{"formula": "YScO3", "sg": "Ibca", "xc": "a photodiode's simulation (drift-diffusion, with HSE06's gap and AMSET on r2SCAN's bands)", "quantum efficiency at 193 nm [%]": 100}
{"formula": "wolframite InTaO4", "xc": "ensemble Monte Carlo (on r2SCAN's valleys corrected by HSE06)", "remark": "with couplings borrowed from higher states", "maximum drift velocity of electrons [10⁷ cm/s]": 1.13, "field at which electrons reach 90% of their maximum velocity [kV/cm]": 840, "electron mobility along the field by Monte Carlo [cm²/(V s)]": 46, "mean energy of electrons at 300 kV/cm [eV]": 0.060, "mean velocity of electrons over their first 50 nm at 300 kV/cm [10⁷ cm/s]": 0.70, "drift velocity of electrons at 300 kV/cm [10⁷ cm/s]": 0.71}